Within r²SCAN, PtPd₁₄Mg in P4/mmm, tetragonal is found to have a D_calc of 11.82 g/cm³, a formation energy with respect to competing phases of 9 meV per atom, an E_coh of 4.19 eV atom⁻¹ and a N(EF) of 1.22 per eV per atom.
HgAg₂SiO₄ in I4̄, tetragonal was studied in HSE06, where its net magnetic moment μ equals 0.00 Bohr magnetons per atom.
AlPt₇Ca₂P₃ in I4̄m2, tetragonal was studied in r²SCAN, where its net magnetic moment μ equals 0.00 Bohr magnetons per atom.
The (0001) face of Nb₂HfC₂ in R3m, rhombohedral was studied in r²SCAN, where its surface formation energy equals 2.33 J m-2.
In replacing Ge (In_Ge) in α-Mg₂GeO₄ was studied in the study of a defect (r²SCAN, against HSE06's band edges, with one trapped carrier's self-interaction removed), where its formation energy of the defect with the Fermi level at mid-gap, under growth conditions that favour it equals 2.38 eV.
Within the study of a defect (r²SCAN, against HSE06's band edges), a Sb interstitial (Sbᵢ) in sphalerite-type CdSe is found to have a formation energy of the defect with the Fermi level at mid-gap, under growth conditions that favour it of 2.74 eV and a ΔEf of the interstitial (EF at mid-gap, μ of the pure element) of 2.74 eV.
Within r²SCAN, InCu₄ in I4/m, tetragonal is found to have a bulk modulus K of 132 GPa.
Within HSE06, LuCaNaF₆ in Imm2, orthorhombic is found to have a calculated smallest valence-to-conduction band separation at the same k-point of 9.09 eV and a calculated SOC-corrected band gap of 9.01 eV.
Within PBEsol, TlCd₂Pd₅ in I4/mmm, tetragonal (compare: mixture) is found to have a V_PBEsol of 16.29 Å³ per atom and an E_form at the PBEsol level of -0.328 eV atom⁻¹.
Within r²SCAN, the (101) surface of PrPt2Si in Pnma is found to have a surface formation energy of 1.16 J m-2.
A neutral N vacancy (V_N) in Ti₂YN₂ in Immm, orthorhombic was studied in r²SCAN, where its vacancy-induced Δμ_tot equals 0.00 Bohr magnetons.
Within r²SCAN, a neutral N vacancy in BaVN2 in P4/nmm (N-rich) is found to have a formation energy E_f of 2.41 eV.
PdAu6 in R-3m was studied in r²SCAN, where its calculated Eg equals 0.00 eV.
Within r²SCAN, the (1 1 1) face of L12 InMg₃ in Pm3̄m, cubic is found to have a surface formation energy of 0.55 J m-2.
Within r²SCAN+rVV10, the (1 2 0) face of Ag₂S₃ in Fdd2, orthorhombic (remark: may be polar) is found to have a surface formation energy of 0.43 J m-2.
stannite HgCu₂GeTe₄ in I4̄2m, tetragonal was studied in HSEsol, where its calculated Eg equals 0.40 eV.